Computed values

Task: estimate the LAK ΔSCF on r²SCAN geometries result for an O atom (of a hydroxyl; neighbours Zn at 2.02 Å (which has 4 O), In at 2.23 Å (6 O), In at 2.50 Å (6 O); H at 0.993 Å; 0.99 Å from the defect) at interstitial H (charge +1; as a hydroxyl; nearest metals Zn at 2.1 Å, Zn at 2.4 Å, In at 2.6 Å, In at 2.7 Å and Zn at 2.7 Å) in indium zinc oxide (amorphous, 1 In per 3 Zn) (remark: a learned potential made the glass; includes a lasting rearrangement of the glass; without the cell's charged background, about 0.2 eV higher per unit of positive charge).
Answer: O 1s core-level binding energy shift relative to the O average in the defect-free film 1.17 eV

Q: What does PBEsol ΔSCF on HSE06 geometries give for an O atom (bonded to 1 Al at 1.84 Å and 2 In at 2.09 to 2.17 Å; 1.9 Å into the amorphous InGa3Zn2O8 from the interface) in a stack of amorphous Al2O3 on amorphous InGa3Zn2O8 (remark: atoms' shifts narrowly missed their lab check; one small model of the interface)?
A: The O 1s XPS peak shift towards higher binding energy from the average position inside the amorphous InGa$_{3}$Zn$_{2}$O$_{8}$ is -0.79 eV, the initial-state O 1s CLS (vs. a-InGa$_{3}$Zn$_{2}$O$_{8}$ interior average) is -0.91 eV and the final-state term of ΔE$_{B}$(O 1s) relative to the mean line inside the a-InGa$_{3}$Zn$_{2}$O$_{8}$ is 0.12 eV.

Q: What does HSE06 ΔSCF on r²SCAN geometries give for the O atom (of those within 4 Å) whose 1s level changes most at interstitial H (charge -1) in amorphous mixed oxide of indium, gallium and zinc in the atomic proportions 10:1:1 (remark: not checked against measurements; a learned potential made the glass; without the cell's charged background, about 0.2 eV higher per unit of positive charge; some sites include a lasting rearrangement of the glass; most sites probably have a lower form)?
A: The O 1s core-level shift (CLS) averaged over 15 sites and referenced to the mean O binding energy in the defect-free film is -0.13 eV, the O 1s core-level shift (CLS) from the mean O 1s BE of the defect-free film, minimum across 15 sites is -0.86 eV, the highest of 15 site-resolved oxygen 1s binding-energy shifts, with the oxygen mean in the defect-free film taken as zero is 0.78 eV, the O 1s ⟨ΔE$_{b}$⟩ over the 6 sites with bonds to 3 In (zero at the mean O binding energy of the film without defects) is -0.56 eV, the O 1s core-level shift (CLS) from the mean O 1s binding energy of the defect-free film, averaged over the 4 sites with 3 In and 1 Ga nearest neighbours is 0.21 eV and the O 1s ⟨ΔE$_{b}$⟩ over the 3 sites with bonds to 4 In (zero at the mean O binding energy of the film without defects) is 0.22 eV.

Q: What does PBEsol ΔSCF on r²SCAN geometries give for Ir$_{\mathrm{i}}$ in monoclinic HfO$_{2}$ [P2$_{1}$/c, monoclinic] (charge +3, atom: O with 1 Ir at 2.05 Å and 3 Hf at 2.13 to 2.22 Å, 2.0 Å from the defect) (remark: such values missed their lab check)?
A: The O 1s binding energy shift with respect to the corresponding site in the pristine bulk is 1.50 eV and the O 1s BE shift referenced to the mean over O sites in the pristine host is 1.26 eV.

Task: estimate the HSE06 ΔSCF on r²SCAN geometries result for an O atom (neighbours Ga at 1.88 Å (which has 5 O), In at 2.05 Å (6 O), In at 2.18 Å (6 O); 2.75 Å from the defect) at interstitial H (charge -1; as H on metal; nearest metals Ga at 1.5 Å, Ga at 2.6 Å, Ga at 2.9 Å, In at 2.9 Å and In at 3.3 Å) in indium gallium oxide (amorphous, 2 In per 1 Ga) (remark: not checked against measurements; a learned potential made the glass; usually not the lowest form at this charge; includes a lasting rearrangement of the glass; without the cell's charged background, about 0.2 eV higher per unit of positive charge).
Answer: O 1s core-level binding energy shift relative to the O average in the defect-free film -0.90 eV

Q: What does LAK ΔSCF on r²SCAN geometries give for an O atom (neighbours Ga at 1.87 Å (which has 4 O), Zn at 1.93 Å (4 O), In at 2.08 Å (5 O); 2.76 Å from the defect) at an O vacancy (charge +2; the missing O was bonded to 2 In and 1 Zn; nearest metals Zn at 2.0 Å, In at 2.1 Å, In at 2.3 Å, Zn at 2.7 Å and Zn at 3.1 Å) in InGaZnO$_{4}$ in the amorphous phase (remark: not checked against measurements; a learned potential made the glass; without the cell's charged background, about 0.2 eV higher per unit of positive charge)?
A: The O 1s core-level binding energy shift relative to the O average in the defect-free film is 0.40 eV.

Task: estimate the PBEsol ΔSCF on HSE06 geometries result for an O atom (bonded to 2 Si at 1.62 to 1.66 Å with an angle of 126°; 0.1 Å into the Si from the interface) in a stack of SiO$_{2}$-covered Si(111) (model #2) (remark: atoms' shifts narrowly missed their lab check; one small model of the interface; includes this model's interface dipole).
Answer: O 1s XPS peak shift towards higher binding energy from the average position inside the amorphous SiO$_{2}$ -1.31 eV, initial-state O 1s CLS (vs. a-SiO$_{2}$ interior average) -0.19 eV and final-state term of ΔE$_{B}$(O 1s) relative to the mean line inside the a-SiO$_{2}$ -1.12 eV

Task: estimate the PBEsol ΔSCF on r²SCAN+rVV10 geometries result for an O atom (in C2H5O; bonded to C, and to Ga of the surface) of reacted EtOH (split into C2H5O (on Ga) and H (on N)) on bare GaN(10-10) (coverage 1.01 per nm²) (remark: not checked against measurements; other products may be lower).
Answer: core-level O 1s binding-energy shift (relative to O bonded to H and C in gaseous EtOH) -3.29 eV

Task: estimate the LAK ΔSCF on r²SCAN geometries result for an O atom (of a hydroxyl; neighbours Zn at 1.96 Å (which has 3 O), In at 2.08 Å (6 O); H at 0.970 Å; 0.97 Å from the defect) at an O vacancy holding two H (charge +2; as one H on metal and a hydroxyl; the missing O was bonded to 3 In and 1 Zn; nearest metals In at 2.0 Å, Zn at 2.1 Å, In at 2.3 Å, In at 2.7 Å and Ga at 3.1 Å) in amorphous mixed oxide of indium, gallium and zinc in the atomic proportions 4:2:3 (remark: a learned potential made the glass; without the cell's charged background, about 0.2 eV higher per unit of positive charge).
Answer: O 1s core-level binding energy shift relative to the O average in the defect-free film 1.36 eV

Q: What does PBEsol ΔSCF on r²SCAN+rVV10 geometries give for an O atom (bonded to H and C, and to Ta of the surface) of intact adsorbed EtOH on uncovered, distorted (100) face of TaN in its cubic phase (adsorbed at an areal density of 0.65/nm²) (remark: not checked against measurements; the thin slab distorts; the surface is metastable, as it has a lower form; the slab is probably too thin, so it may be 0.4 eV off)?
A: The core-level O 1s binding-energy shift (relative to O bonded to H and C in gaseous EtOH, after adding the adsorbate-free surface's work function) is -0.89 eV.

Q: What does r²SCAN ΔSCF on HSE06 geometries give for an O atom (bonded to 1 Si at 1.63 Å and 2 Hf at 2.08 to 2.22 Å; 4.7 Å from the defect's centre; 1.0 Å into the amorphous HfO2 from the interface) at an O vacancy (charge -2; 3.1 Å into the amorphous SiO2 from the interface) in a stack of HfO$_{2}$ on SiO$_{2}$ (both amorphous) (remark: atoms' shifts narrowly missed their lab check; one small model of the interface)?
A: The defect-induced shift in the O 1s binding energy of the same atom is -0.66 eV.

Task: estimate the PBEsol ΔSCF on HSE06+D3(BJ) geometries result for an O atom (bonded to 2 Al at 1.71 to 1.87 Å with an angle of 90°; 0.0 Å from the defect's centre; 1.3 Å into the amorphous Al2O3 from the interface) at an O dangling bond (backed by one Al) (charge -1; 1.3 Å into the amorphous Al2O3 from the interface) in a stack of monolayer MoS$_{2}$ capped with amorphous Al$_{2}$O$_{3}$ (remark: atoms' shifts narrowly missed their lab check; one small model of the interface).
Answer: defect-induced shift in the O 1s binding energy of the same atom -3.10 eV, initial-state part of the defect-induced O 1s BE shift (same atom, with vs. without the defect) -2.37 eV and ΔE$_{B}$^final(O 1s), screening term only, vs. the same atom without the defect -0.73 eV

Q: What does HSE06 ΔSCF on r²SCAN geometries give for an O atom (neighbours Ga at 1.89 Å (which has 4 O), Zn at 2.06 Å (6 O), Ga at 2.12 Å (5 O), In at 2.14 Å (5 O)) in amorphous In-Ga-Zn oxide (In:Ga:Zn = 3:1:2) (defect-free, quenched sample 6) (remark: not checked against measurements; a learned potential made the glass)?
A: The O 1s core-level binding energy shift relative to the O average in the defect-free film is 0.02 eV.

Q: What does HSE06 ΔSCF on r²SCAN geometries give for Mo$_{\mathrm{Sn}}$ in rutile SnO$_{2}$ [P4$_{2}$/mnm, tetragonal] (charge +2, atom: O with 1 Mo at 1.92 Å and 2 Sn at 2.17 to 2.18 Å, 1.9 Å from the defect) (remark: such values missed their lab check)?
A: The ΔBE(O 1s) vs. defect-free bulk is 1.06 eV.

Task: estimate the PBEsol ΔSCF on HSE06 geometries result for an O atom (bonded to 3 Al at 1.74 to 1.79 Å; 2.3 Å from the defect's centre; 5.2 Å into the amorphous Al2O3 from the interface) at an O vacancy (charge 0; 4.2 Å into the amorphous Al2O3 from the interface) in a stack of Al$_{2}$O$_{3}$ on In$_{3}$GaZn$_{2}$O$_{8}$ (both amorphous) (remark: atoms' shifts narrowly missed their lab check; one small model of the interface).
Answer: defect-induced shift in the O 1s binding energy of the same atom -0.12 eV, initial-state part of the defect-induced O 1s BE shift (same atom, with vs. without the defect) 0.23 eV and ΔE$_{B}$^final(O 1s), screening term only, vs. the same atom without the defect -0.35 eV

Q: What does r²SCAN ΔSCF on r²SCAN+rVV10 geometries give for an O atom (bonded to Mo, and to Ti of the surface; one of 2 alike) of intact adsorbed MoO2Cl2 on bare TiN(100) surface (adsorbed at an areal density of 0.86/nm²) (remark: not checked against measurements)?
A: The O 1s BE shift (after adding the work function of the surface without adsorbates, reference: O attached to Mo in MoO$_{2}$Cl$_{2}$ vapor) is -5.85 eV, the O 1s BE shift, initial-state part (adsorbate-free surface WF added, reference: O bonded to Mo in gas-phase MoO$_{2}$Cl$_{2}$) is -2.96 eV and the electronic relaxation part of the work-function-corrected oxygen 1s XPS shift vs. O attached to Mo in MoO$_{2}$Cl$_{2}$ vapour (Φ of the adsorbate-free surface added) is -2.89 eV.

Task: estimate the r²SCAN ΔSCF on r²SCAN+rVV10 geometries result for a surface O atom (bonded to H and 2 La, and to Hf of the adsorbate; 0.1 Å above the adsorbate-free surface's top heavy atom) beside the adsorbed product of the step O-H* + Hf(NMe2)4 → O-Hf(NMe2)3* + HNMe2 on hydroxylated (0001) surface of hexagonal La$_{2}$O$_{3}$ with 10.0 OH groups per nm² (adsorbed at an areal density of 0.83/nm²) (remark: its lab check passed, but had no case like this; one of several forms of this termination; the surface is metastable, as it has a lower form; the substrate's O line converged slowly; the product may have lower forms; a little less sure, as it converged slowly).
Answer: binding energy offset of the oxygen 1s photoemission peak from the substrate's own peak 2.76 eV and O 1s final-state shift vs. the substrate line 1.34 eV

Q: What does HSE06 ΔSCF on r²SCAN geometries give for Sc$_{\mathrm{In}}$ in cubic In$_{2}$O$_{3}$ (charge 0, on the In site with 6 O at 2.13 to 2.23 Å, atom: O with 3 In at 2.13 to 2.20 Å and 1 Sc at 2.20 Å, 2.2 Å from the defect) (remark: such values missed their lab check)?
A: The ΔBE(O 1s) vs. defect-free bulk is -0.11 eV.

Task: estimate the r²SCAN ΔSCF on r²SCAN+rVV10 geometries result for an O atom (in Cl2MoO; bonded to Mo, and to Si of the surface) of reacted MoOCl4 (split into Cl2MoO (on Si) and 2 × Cl (on Si)) on bare Si(100), with buckled dimers (p(2×2)) (coverage 0.85 per nm²) (remark: not checked against measurements; other products may be lower; less sure, as electrons probably drifted into a level that the hole pulls down).
Answer: ΔE$_{B}$(O 1s) relative to Mo-bonded O in MoOCl$_{4}$ gas -2.70 eV and O 1s BE shift due to final-state effects, referenced to O bound to Mo in MoOCl$_{4}$ vapor -1.62 eV

Q: What does HSE06 ΔSCF on r²SCAN geometries give for Sc$_{\mathrm{Ti}}$ in anatase TiO$_{2}$ (charge -1, atom: O with 2 Ti at 1.90 to 1.91 Å and 1 Sc at 2.12 Å, 2.1 Å from the defect) (remark: such values missed their lab check)?
A: The ΔBE(O 1s) vs. defect-free bulk is -0.30 eV.

Q: What does r²SCAN ΔSCF give for an O atom (neighbours Ga at 1.92 Å (which has 5 O), In at 2.17 Å (6 O), In at 2.20 Å (5 O), In at 2.32 Å (5 O)) in amorphous In-Ga-Zn oxide (In:Ga:Zn = 3:2:1) (defect-free, quenched sample 1) (remark: not checked against measurements; a learned potential made the glass)?
A: The O 1s core-level binding energy shift relative to the O average in the defect-free film is -0.06 eV.

Task: estimate the r²SCAN ΔSCF result for an O atom (neighbours Ga at 1.81 Å (which has 4 O), In at 2.12 Å (5 O), In at 2.16 Å (5 O); 3.39 Å from the defect) at an O vacancy (charge 0; the missing O was bonded to 4 In; nearest metals In at 1.9 Å, In at 2.1 Å, In at 2.3 Å, In at 3.0 Å and Ga at 3.2 Å) in indium gallium oxide (amorphous, 3 In per 1 Ga) (remark: not checked against measurements; a learned potential made the glass; it may ionize in a larger cell).
Answer: O 1s core-level binding energy shift relative to the O average in the defect-free film -0.27 eV

Q: What does r²SCAN ΔSCF give for an O atom (neighbours Zn at 1.83 Å (which has 4 O), Zn at 1.90 Å (4 O), Zn at 1.90 Å (4 O); 3.15 Å from the defect) at an O vacancy (charge 0; the missing O was bonded to 4 Zn; nearest metals Zn at 1.4 Å, Zn at 1.9 Å, Zn at 1.9 Å, Ga at 3.3 Å and Zn at 3.5 Å) in gallium zinc oxide (amorphous, 1 Ga per 5 Zn) (remark: not checked against measurements; a learned potential made the glass)?
A: The O 1s core-level binding energy shift relative to the O average in the defect-free film is -0.84 eV.

Q: What does LAK ΔSCF on r²SCAN geometries give for an O atom (bonded to 3 Ti at 2.03 to 2.64 Å and 2 Hf at 2.14 to 2.27 Å; 2.3 Å from the defect's centre; 1.5 Å into the orthorhombic Hf0.5Zr0.5O2 from the electrode's outer plane that the polarization points towards) at F on O's site (2.0 Å into the orthorhombic Hf0.5Zr0.5O2 from the electrode's outer plane that the polarization points towards) in a stack of TiN(111)/o-Hf$_{0.5}$Zr$_{0.5}$O$_{2}$/TiN(111) heterostructure with extra O at an areal density of 5.6 nm⁻² (remark: atoms' shifts narrowly missed their lab check; one small model of the interface; the oxide has a head-to-head domain wall)?
A: The defect-induced shift in the O 1s binding energy of the same atom is -0.34 eV.